Simulation summary

| compound | space group | system | theory | remark | electron affinity [eV] |
|---|---|---|---|---|---|
| Y₂CrMnO₆ | P2₁/c, No. 14 | (010) facet, film thickness 11.3 Å | r2SCAN meta-GGA | not the ground state | 3.9 |
| ScSeCl | Pmmn, No. 59 | ultrathin sheet, 3 ML | rVV10 | - | 4.9 |
| α-ZrNCl | - | ultrathin sheet, 1L | r2SCAN+rVV10 | - | 4.5 |
| Fe2HfF8 | I-42m | (110) surface, 3.5 Å film | GGA-PBEsol | doubtful: the cell isn't fully relaxed | 5.8 |
| RbTlS | P3m1, No. 156 | (112̄0) facet, film thickness 10.7 Å | BLYP | - | 2.0 |
| AuCoS₂ | P6₃/mmc, No. 194 | (112̄0) facet, film thickness 6.6 Å | r2SCAN meta-GGA | - | 5.3 |
| ordered CdS₀.₆Se₀.₂Te₀.₂ | Imm2, No. 44 | (100) facet, film thickness 6.4 Å | HSE06 hybrid DFT | - | 3.8 |
| GaF3 | R-3c | (10-10) surface, 5.8 Å film | GGA-PBEsol | - | 5.6 |
| Li₂BaSiTe₄ | I4̄2m, No. 121 | (100) facet, film thickness 7.5 Å | HSE06 hybrid DFT | - | 3.6 |
| MgNiO3 | R-3 | (0001) surface, 18.0 Å film | GGA-PBEsol | - | 6.4 |
| Ba₂Y₂Ge₂O | I4/mmm, No. 139 | (100) facet, film thickness 4.6 Å | HSE06 hybrid DFT | - | 1.7 |
| InGaSSe | Pmn21 | (100) surface, 9.7 Å film | HSE06 hybrid DFT | - | 4.3 |
| CdHgZnSe₃ | Cm, No. 8 | (010) facet, film thickness 6.3 Å | r2SCAN meta-GGA | - | 4.1 |
| ScSbSe2Te | Cm | sheet, 1 layer | HSE06+D3(BJ) | doubtful | 4.3 |
| TiS | I41md | (100) surface, 11.2 Å film | rev-vdW-DF2 | - | 4.6 |
| ordered Cd₀.₅Hg₀.₅S₀.₂₅Te₀.₇₅ | Cm, No. 8 | (010) facet, film thickness 11.2 Å | HSE06 hybrid DFT | - | 4.3 |
| Rb₂ReI₆ | Fm3̄m, No. 225 | (111) facet, film thickness 13.0 Å | DFT-LDA | not the ground state | 4.8 |
| HoVO4 | I41/amd | (100) surface, 3.6 Å film | GGA-PBEsol | - | 5.7 |
| Ag2SnTiS4 | Pmn21 | (010) surface, 13.1 Å film | DFT-LDA | - | 4.7 |
| AuAsTe | Pnma | (010) surface, 9.0 Å film | HSE06 hybrid DFT | doubtful: this k-mesh is coarse for a metal | 4.8 |
| CaCuAs | P6̄m2, No. 187 | (112̄0) facet, film thickness 8.1 Å | r2SCAN meta-GGA | - | 3.5 |
| ordered Ga₀.₆Al₀.₄P | Imm2, No. 44 | (100) facet, film thickness 7.7 Å | HSEsol | - | 4.1 |
| Pt₂AgTe₃ | P3̄m1, No. 164 | (0001) facet, film thickness 5.2 Å | MS-PBEl | - | 4.2 |
| HgTeCl | P1̄, No. 2 | ultrathin sheet, 1L | r2SCAN+D3(BJ) | - | 4.0 |